Calculated properties

C-doped monoclinic HfO2 (P21/c) with C on 3.12% of anion sites and charge-compensating vacancies on 3.12% of O sites, unstrained Hf32C2O60 supercell / DFT (PBEsol) (remark: not checked against measurements) / energy relative to the polar orthorhombic Pca2_1 phase: -78.7 meV per formula unit
P21/c ZrO2 with 6.25% of the cations replaced by Ho, charge-balanced by O vacancies at 1.56% site concentration, zero external stress, random alloy modelled by one Zr30Ho2O63 SQS / DFT (PBEsol) (remark: not checked against measurements) / energy relative to the polar orthorhombic Pca2_1 phase: -44.2 meV per formula unit
ZrO2 in the monoclinic P21/c phase, Al substituting on 3.12% of cation sites and Cl on 1.56% of anion sites, zero external stress, random alloy modelled by one Zr31AlO63Cl SQS / r²SCAN+rVV10 (remark: not checked against measurements) / energy relative to the polar orthorhombic Pca2_1 phase: -31.2 meV per formula unit
non-polar orthorhombic (Pbcn) Hf0.5Zr0.5O2 with Se on 3.12% of the anion sites, zero external stress, random alloy modelled by one Hf16Zr16O62Se2 SQS / r²SCAN+rVV10 (remark: not checked against measurements) / energy relative to the polar orthorhombic Pca2_1 phase: 38.9 meV per formula unit
La/H co-doped o-Hf0.5Zr0.5O2 (nonpolar Pbcn, La on 6.25% of cation sites, H on 3.12% of anion sites), zero external stress, random alloy modelled by one Hf15Zr15La2O62H2 SQS / r2SCAN meta-GGA (remark: not checked against measurements) / energy relative to the polar orthorhombic Pca2_1 phase: 51.8 meV per formula unit
gadolinium–silicon co-doped tetragonal HfO2 (P42/nmc), on 12.5% and 6.25% of cation sites respectively, with 3.12% of O sites vacant as compensation, zero external stress, random alloy modelled by one Hf26Gd4Si2O62 SQS / r2SCAN meta-GGA (remark: the same calculation in r2SCAN+rVV10 missed its lab check; the polar phase is strongly distorted; the tetragonal cell is distorted, and is tetragonal only on average) / energy relative to the polar orthorhombic Pca2_1 phase: -57.1 meV per formula unit
antipolar orthorhombic (Pbca) HfO2 with Sc on 9.38% of the cation sites and V on 9.38% of the cation sites, stress-free, one quasi-random Hf26Sc3V3O64 cell / DFT-LDA (remark: not checked against measurements) / energy relative to the polar orthorhombic Pca2_1 phase: -3.1 meV per formula unit
Eu-doped antipolar orthorhombic Pbca HfO2 with 18.8% Eu on the cation sites and 4.69% charge-compensating O vacancies on the O sites, zero external stress, random alloy modelled by one Hf26Eu6O61 SQS / DFT (PBEsol) (remark: not checked against measurements; the polar phase is strongly distorted; a more distorted form of the stress-free polar phase is lower; a more distorted form of the stress-free antipolar phase is lower) / energy relative to the polar orthorhombic Pca2_1 phase: -24.3 meV per formula unit